Computed values

Formula & Case & Functional & Workfunction [eV] \\
\hline
(111)-oriented L12 YbIn3 surface & 7.9-Å-thick slab & r2SCAN+SOC & 3.80 \\